Compound & Case & Theory & Remark & Minimum energy thermochemically required for the reaction at 0 K [eV] \\
\hline
gas-phase dissociative ionization e⁻ + Si(NH2)(NMe2) → Si(NMe2)⁺ + NH2 + 2 e⁻ & - & ωB97M-V//ωB97X-D3(BJ) & not checked against measurements & 10.51 \\
electron-impact cracking of Ru(C6H6)(C4H6) gas to Ru(C4H6)⁺ + C6H6 + 2e⁻ & ligand: butadiene & ωB97M-V//ωB97X-D3(BJ) & not checked against measurements & 9.26 \\
gas-phase DI channel e⁻ + IrHCl2 → 2e⁻ + IrHCl⁺ + Cl & - & r2SCAN-D4//ωB97X-D3(BJ) & not checked against measurements & 13.04 \\
F⁻ production by DEA to gas-phase C2F with C2 as the neutral fragment & parent molecule: fluoroethynyl radical & CCSD(T)//ωB97X-D3(BJ) & not checked against measurements & 1.31 \\
gas-phase ion-pair formation e⁻ + SiCpH → SiCp⁺ + H⁻ + e⁻ & - & r2SCAN-D4//ωB97X-D3(BJ) & not checked against measurements & 7.39 \\
gas-phase dissociative electron attachment e⁻ + Sn(nBu)Cl3 → Sn(nBu)Cl2 + Cl⁻ & - & B2GP-PLYP-D3(BJ)//ωB97X-D3(BJ) & not checked against measurements & 0.23 \\
I⁻ production by DEA to gas-phase BFI with BF as the neutral fragment & - & CCSD(T)//ωB97X-D3(BJ) & not checked against measurements & -1.84 \\
gas-phase ion-pair formation e⁻ + WCp2H → WCp2⁺ + H⁻ + e⁻ & - & r2SCAN-D4//ωB97X-D3(BJ) & not checked against measurements & 8.16 \\
gas-phase dissociative electron attachment e⁻ + PGMEA → CH3CHOC(O)CH3 + CH2OMe⁻ (rearranged) & parent molecule: 1-methoxy-2-propyl acetate & PBE0-D3(BJ)//ωB97X-D3(BJ) & not checked against measurements & 1.67 \\
gas-phase dissociative ionization e⁻ + SeMeCl → SeCl + CH3⁺ + 2 e⁻ & - & PBE0-D3(BJ)//ωB97X-D3(BJ) & not checked against measurements & 12.57 \\
gas-phase ion-pair formation e⁻ + Rh(acac)3 → Rh(acac)2⁺ + acac⁻ + e⁻ & acac: acetylacetonato & B2GP-PLYP-D3(BJ)//ωB97X-D3(BJ) & not checked against measurements; a ground state's spin is unsure & 7.66 \\
Cl⁻ production by DEA to gas-phase SiClBr2 with SiBr2 as the neutral fragment & - & CCSD(T)//ωB97X-D3(BJ) & not checked against measurements & -0.72 \\
the gas-phase ion-pair formation e⁻ + SiH2Cl2 → SiH2Cl⁺ + Cl⁻ + e⁻ & - & ωB97M-V//ωB97X-D3(BJ) & not checked against measurements & 8.95 \\
the gas-phase dissociative ionization e⁻ + BiBr → Bi⁺ + Br + 2 e⁻ & - & CCSD(T)//ωB97X-D3(BJ) & not checked against measurements; an atom's spin-orbit lowering may be too small & 9.78 \\
the gas-phase dissociative electron attachment e⁻ + Zr(NH2) → Zr⁻ + NH2 & - & CCSD(T)//ωB97X-D3(BJ) & not checked against measurements; a ground state's spin is unsure; an atom's spin-orbit lowering may be too small & 3.72 \\
the gas-phase dissociative electron attachment e⁻ + TiOBr2 → TiOBr⁻ + Br & - & PBE0-D3(BJ)//ωB97X-D3(BJ) & not checked against measurements & 2.22 \\